Computed values

compound, symmetry, functional, result
Ga3Se4, "P-43m, No. 215", r²SCAN+rVV10, mean Bader charge (Ga) 0.95 e; mean Bader charge (Se) -0.71 e
PbSn5Br12, C2/m, r²SCAN+rVV10, mean Bader charge (Pb) 1.19 e; mean Bader charge (Sn) 1.18 e; mean Bader charge (Br) -0.59 e
Sc2MnRh9, "P4/mmm, No. 123", r2SCAN, mean Bader charge (Sc) 1.61 e; mean Bader charge (Mn) 0.94 e; mean Bader charge (Rh) -0.46 e
Tl2CuHgCl5, "Cmc21, No. 36", r²SCAN+rVV10, mean Bader charge (Tl) 0.75 e; mean Bader charge (Cu) 0.65 e; mean Bader charge (Hg) 0.93 e; mean Bader charge (Cl) -0.61 e
YCu2GaGe, P4/nmm, r2SCAN, mean Bader charge (Y) 1.73 e; mean Bader charge (Cu) -0.44 e; mean Bader charge (Ga) -0.12 e; mean Bader charge (Ge) -0.72 e
Ca8Mg2Zn, C2/m, r2SCAN, mean Bader charge (Ca) 1.10 e; mean Bader charge (Mg) -2.81 e; mean Bader charge (Zn) -3.22 e
Li3Cr3SiO8, R-3m, r²SCAN+U, mean Bader charge (Li) 0.91 e; mean Bader charge (Cr) 1.82 e; mean Bader charge (Si) 3.30 e; mean Bader charge (O) -1.44 e
half-Heusler ScNiSb, "F-43m, No. 216", r2SCAN, mean Bader charge (Sc) 1.54 e; mean Bader charge (Ni) -0.84 e; mean Bader charge (Sb) -0.71 e
Sr4PCl5, "Immm, No. 71", r²SCAN+rVV10, mean Bader charge (Sr) 1.56 e; mean Bader charge (P) -2.01 e; mean Bader charge (Cl) -0.84 e
Na2BiInBr6, "R3, No. 146", r²SCAN+rVV10, mean Bader charge (Na) 0.88 e; mean Bader charge (Bi) 1.53 e; mean Bader charge (In) 0.76 e; mean Bader charge (Br) -0.67 e
Sr3Sn2As4, C2/c, r²SCAN+rVV10, mean Bader charge (Sr) 1.46 e; mean Bader charge (Sn) 0.54 e; mean Bader charge (As) -1.36 e
CaHfSb, "P4/nmm, No. 129", r²SCAN+rVV10, mean Bader charge (Ca) 1.35 e; mean Bader charge (Hf) 0.54 e; mean Bader charge (Sb) -1.88 e